[DFT-PBEsol] CdMgSe2 (No. 156), +1.2% shear deformation between [11-20] and [1-100]: energy relative to the unstrained cell = 0.177 meV/atom, shear stress = 0.168 GPa
[r2SCAN+rVV10] Pb2SeS (P4/mmm), +4.5% shear strain between [001] and [110]: energy relative to the unstrained cell = 3.241 meV/atom, shear stress = 0.837 GPa
[PET-OMAD-S (machine-learned potential)] Hf3Ta3Si4 (No. 38), -2% strain applied along the [100] axis: energy relative to the unstrained cell = 3.683 meV/atom, uniaxial stress, positive in tension = -3.615 GPa
[DFT (r2SCAN)] CuSiP2 (No. 122), [100] axis strained by -3.6%, remaining dimensions unchanged (remark: doubtful): energy relative to the unstrained cell = 7.789 meV/atom
[SevenNet-l3i5 (machine-learned potential)] CoTi3Cu4 (No. 99), +5.4% shear deformation between [110] and [001]: energy relative to the unstrained cell = 7.361 meV/atom, shear stress = 3.313 GPa
[PET-OMAD-S (machine-learned potential)] β-Bi2O3, +0.5% (001) biaxial strain: energy relative to the unstrained cell = 0.155 meV/atom, mean in-plane stress, positive in tension = 0.294 GPa
[PET-MAD-S 1.6 (machine-learned potential)] Ba3Y4O9 (No. 146), +1.2% (0001) biaxial strain (remark: doubtful): energy relative to the unstrained cell = 3.572 meV/atom, mean in-plane stress, positive in tension = 2.721 GPa
[DFT (r2SCAN)] Cd4ZnSTeSe3 (No. 5), [010] axis strained by +2.4%, remaining dimensions unchanged: energy relative to the unstrained cell = 2.887 meV/atom, uniaxial stress, positive in tension = 1.586 GPa
[DFT-PBEsol] Rh4CuAl5 (No. 123), (001) plane strained biaxially by +2.4%, remaining dimensions unchanged: energy relative to the unstrained cell = 19.58 meV/atom, mean in-plane stress, positive in tension = 9.548 GPa
[DFT (r2SCAN)] Na2O (No. 227), -1% (111) biaxial strain: energy relative to the unstrained cell = 0.495 meV/atom, mean in-plane stress, positive in tension = -0.192 GPa
[PET-MAD-S 1.6 (machine-learned potential)] Sr6Pt2Au (No. 162), +2.4% (0001) biaxial strain: energy relative to the unstrained cell = 6.101 meV/atom, mean in-plane stress, positive in tension = 1.030 GPa
[GAM] Hg2MgSTe2 (No. 119), +0.5% (110) biaxial strain: energy relative to the unstrained cell = 0.137 meV/atom, mean in-plane stress, positive in tension = 0.170 GPa
[DFT (r2SCAN)] W2Ir4CuNi (P4/nmm), +3% biaxial strain in the (001) plane (remark: doubtful): energy relative to the unstrained cell = 27.20 meV/atom
[DFT (r2SCAN)] Hf12Te3S (No. 1), +2.4% (001) biaxial strain (remark: doubtful): energy relative to the unstrained cell = 16.69 meV/atom
[DFT (r2SCAN)] CuCoSnSe4 (Imma), +1% biaxial strain in the (001) plane: energy relative to the unstrained cell = 1.493 meV/atom, mean in-plane stress, positive in tension = 1.131 GPa
[MACE-MPA-0 (machine-learned potential)] TaCo6Cu (No. 123), +3% strain applied along the [001] axis: energy relative to the unstrained cell = 4.683 meV/atom, uniaxial stress, positive in tension = 4.869 GPa